Compound & Symmetry & System & Theory & Remark & Result \\
\hline
α-AlF3 & R-3c & Na on Al's site & DFT (r2SCAN) & this charge state isn't settled & closest sodium–fluorine distance, charge state -1 1.99 Å; displacement of Na from the lattice site in charge state -1 0.24 Å; closest sodium–fluorine distance, charge state -2 2.08 Å; displacement of Na from the lattice site in charge state -2 0.00 Å \\
alpha-calcium difluoride & - & sodium interstitial (Na$_{i}$) & hybrid DFT (HSE06) & this charge state isn't settled & closest sodium–fluorine distance, charge state -1 2.22 Å \\